Computed values

r2SCAN+rVV10 gives Mo3Al2C (space group P4_132, cubic) a ρ_calc of 7.34 g/cm³, a signed distance to the hull of all other phases (positive above) of 65 meV/atom, a crystal binding energy relative to isolated atoms of 5.74 eV/atom and an electronic density of states at the Fermi level N(EF) of 0.60 per eV per atom. r2SCANh predicts that Sc15OsMo8O48 (space group Fmm2, orthorhombic) has a ρ_calc of 4.79 g/cm³ and a signed distance to the hull of all other phases (positive above) of 65 meV/atom. r2SCAN+rVV10 predicts that Cd2Sn2SbP3 (space group C2) has a ρ_calc of 5.16 g/cm³, a signed distance to the hull of all other phases (positive above) of 25 meV/atom and a crystal binding energy relative to isolated atoms of 2.99 eV/atom. r2SCAN meta-GGA predicts that Y16Hf4N21 (space group P1, triclinic) (nonmagnetic calculation) has a ρ_calc of 6.99 g/cm³, a crystal binding energy relative to isolated atoms of 6.55 eV/atom and an electronic density of states at the Fermi level N(EF) of 0.078 per eV per atom.